compound; symmetry; case; method; remark; result
Cu (copper); Fm-3m, #225; Ru_Cu–Cl_Cu defect pair, supercell with 108 lattice sites; PBEsol on rescaled r²SCAN geometries; "the same calculation in r2SCAN missed its lab check on indium's pairs in Cu and Ag; the interaction reaches far, so further shells and periodic images may matter"; binding energy of the lowest-energy configuration found (positive = attractive) 0.076 eV
Cr/1H-MoSe₂ free-standing monolayer with a four-Se vacancy cluster made of two adjacent empty columns (one Cr atom); -; -; HSE06+rVV10 on r²SCAN+rVV10 geometries; the same calculation in r2SCAN+rVV10 missed its lab check; "E_ads at the most favorable site, referenced to the isolated atom, positive for binding 3.11 eV; transition-state energy for penetration relative to the free atom -2.63 eV; energy relative to an adatom on the pristine sheet at its deepest site -2.08 eV; energy relative to an adatom on the pristine sheet at the transition state for passing through -1.60 eV"
Ir adatom on free-standing 1L 1H-WS₂ with one top-face S atom exchanged for O; -; -; r²SCAN+rVV10; "this method missed its lab check; a lower state that displaces an atom of the sheet isn't counted"; "E_ads at the most favorable site, referenced to the isolated atom, positive for binding 2.80 eV; most favorable site energy measured from bulk iridium 4.78 eV; energy relative to an adatom on the pristine sheet at its deepest site 0.01 eV"
one Au atom on free-standing 1H-MoS₂ single layer with one column of S (upper and lower) substituted by O; -; -; HSE06+rVV10 on r²SCAN+rVV10 geometries; "the same calculation in r2SCAN+rVV10 missed its lab check; a site away from the opening is lower"; "E_ads at the most favorable site, referenced to the isolated atom, positive for binding 0.74 eV; energy relative to an adatom on the pristine sheet at its deepest site 0.06 eV"
Au on free-standing 1L h-BN with a V_B under +2% biaxial strain (tensile); -; -; RPBE on r²SCAN+rVV10 geometries; the same calculation in r2SCAN+rVV10 missed its lab check; "E_ads at the most favorable site, referenced to the isolated atom, positive for binding 2.94 eV; transition-state energy for penetration relative to the free atom -2.21 eV; energy relative to an adatom on the pristine sheet at its deepest site -3.10 eV; energy relative to an adatom on the pristine sheet at the transition state for passing through -2.38 eV"
Mg adatom on substrate-free graphene with a 5/7-ring tilt grain boundary of misorientation 21.8°; -; -; HSE06+rVV10 on r²SCAN+rVV10 geometries; the same calculation in r2SCAN+rVV10 missed its lab check; "E_ads at the most favorable site, referenced to the isolated atom, positive for binding 0.02 eV; transition-state energy for penetration relative to the free atom 6.56 eV; energy relative to an adatom on the pristine sheet at its deepest site 0.15 eV; energy relative to an adatom on the pristine sheet at the transition state for passing through 6.73 eV"
Ru adatom on free-standing 1L 1H-MoTe₂ with one top-face Te atom exchanged for O; -; -; r²SCAN+rVV10; this method missed its lab check; "E_ads at the most favorable site, referenced to the isolated atom, positive for binding 4.22 eV; transition-state energy for penetration relative to the free atom -2.47 eV; most favorable site energy measured from bulk ruthenium 2.45 eV; energy relative to bulk Ru at the transition state for passing through 4.21 eV; energy relative to an adatom on the pristine sheet at its deepest site -1.52 eV; energy relative to an adatom on the pristine sheet at the transition state for passing through 0.23 eV"
single K atom on defective monolayer h-BN (free-standing, 4-atom vacancy: one N and its three first neighbours); -; -; HSE06+rVV10 on r²SCAN+rVV10 geometries; the same calculation in r2SCAN+rVV10 missed its lab check; "E_ads at the most favorable site, referenced to the isolated atom, positive for binding 4.16 eV; transition-state energy for penetration relative to the free atom -3.73 eV; energy relative to an adatom on the pristine sheet at its deepest site -3.97 eV; energy relative to an adatom on the pristine sheet at the transition state for passing through -3.54 eV"